First-principles data

Na3LiAl4Te8 [P-4] was studied in DFT-r2SCAN, where its mean atomic volume equals 33.3 A^3/atom.

RbReF$_{6}$ [#148] was studied in DFT-HSE06, where its calculated E$_{g}$^dir equals 1.97 eV and its calculated band gap with SOC equals 1.93 eV.

RbSiF$_{5}$ [#164] was studied in r2SCAN+rVV10, where its magnetic moment equals 0.00 μB per atom.

AlTiO3 [#2] was studied in r2SCAN+U, where its bulk modulus B$_{0}$ equals 226 GPa.

Experimentally, Ge2Sb2Te5 (P-3m1) has a density of 6.35 g/cm³ (trigonal, single crystal, X-ray density). trigonal Ge$_{2}$Sb$_{2}$Te$_{5}$ was studied in r2SCAN+rVV10, where its theoretical density equals 6.32 g/cm^3, its decomposition energy ΔE$_{d}$ (compound minus competing phases) equals 20 meV atom⁻¹ and its cohesion energy equals 3.00 eV per atom.

La$_{5}$Nd$_{3}$O$_{12}$ [#24] was studied in DFT-HSE06, where its theoretical density equals 6.13 g/cm^3 and its decomposition energy ΔE$_{d}$ (compound minus competing phases) equals 4 meV atom⁻¹.

MgAs$_{2}$O$_{4}$ [#135] was studied in r2SCAN+U, where its magnetic moment equals 0.00 μB per atom.

Mg$_{3}$Cu$_{2}$ [#136] was studied in DFT-r2SCAN, where its E$_{form}$ equals -0.08 eV per atom.